Compound; Case; Functional; Remark; net areal density of Cu atoms added per cycle at 400 °C [atoms/nm²]
thermal ALD of Cu on Cu(111) from Cu(hfac)(cod), then N2O; doses: 10 Pa for 2 s then 100 Pa for 10 s, with 5 s purges, cod: 1,5-cyclooctadiene, hfac: hexafluoroacetylacetonate; a mean-field microkinetic model on rev-vdW-DF2 (worse than guessing on published processes); "this model missed its lab check; the precursor already loosens a ligand as it lands; the model has no sink for the precursor's carbon, so any that stays limits growth; saturation is unsure, as dense layers rebuild the surface; no growth of Cu, with solid Cu2O favoured; that may be false, as this functional puts deposition too far uphill"; 0.00